DFT results

Task: estimate the optB88-vdW//r²SCAN+rVV10 result for the reaction BCl3 → BCl2* + Cl* on adsorbate-free Si(100) with p(2×2) dimer buckling (1.18 nm² cell) (remark: not checked against measurements).
Answer: final-state energy with products adsorbed, relative to reactants at infinite separation -2.31 eV

Task: estimate the r²SCAN+rVV10 result for the etch step (*O)2SiF2 + CH3F(g) → (*O)SiF3 + *OCH3 (CH3F breaking the Si-O back bond) on (0001)-oriented α-quartz (SiO2) with surface fluorine at an areal density of 9.7 atoms/nm² (1.44 nm² cell) (remark: this method missed its lab check on barriers).
Answer: activation barrier relative to the adsorbed reactants 2.68 eV, transition state energy E_TS referenced to the free reactants 2.44 eV, reverse activation energy 2.08 eV and largest energy rise from any state to a later one on the reaction profile (overall barrier) 2.68 eV